Al6 O12 Te1 (space group No. 148) was studied in hybrid DFT (HSE06), where its ΔE$_f$ equals -2.6 eV per atom. Within optB88-vdW, Co1 Fe1 Si1 W1 (space group No. 216) is found to have a ΔE$_f$ of -0.1 eV per atom. Li2 Mg1 S4 Sb1 (space group No. 121) was studied in hybrid DFT (HSE06), where its ΔE$_f$ equals -0.9 eV per atom. Within DFT-LDA, B1 Hf4 N3 (space group No. 221) is found to have a ΔE$_f$ of -1.8 eV per atom. Ge3 Si1 Sn2 (space group No. 8) was studied in PET-OMAD-S (machine-learned potential), where its ΔE$_f$ equals 0.1 eV per atom. NbTi2 (space group Fd-3m) was studied in SevenNet-l3i5 (machine-learned potential), where its ΔE$_f$ equals 0.1 eV per atom. Within PET-OMAD-S (machine-learned potential), Al3 Ru2 Zn1 (space group No. 65) is found to have a ΔE$_f$ of -0.5 eV per atom. Within PET-OMAD-S (machine-learned potential), ordered PbSn$_2$Te$_{1.5}$Se$_{1.5}$ (space group No. 12) is found to have a ΔE$_f$ of -0.4 eV per atom. Within DFT (PBEsol), Pr2Sn2O5S2 (space group I4/mmm) is found to have a ΔE$_f$ of -2.1 eV per atom. ordered Cd$_{0.6}$Mg$_{0.4}$S$_{0.8}$Se$_{0.2}$ (space group No. 160) was studied in SG4, where its ΔE$_f$ equals -0.8 eV per atom. Within DFT (r2SCAN), As1 La2 S1 (space group No. 123) is found to have a ΔE$_f$ of -2.2 eV per atom. Within optB86b-vdW, Ca2 Se1 Sr1 Te2 (space group No. 12) (remark: doubtful: it includes the strain energy of another functional's geometry) is found to have a ΔE$_f$ of -1.8 eV per atom.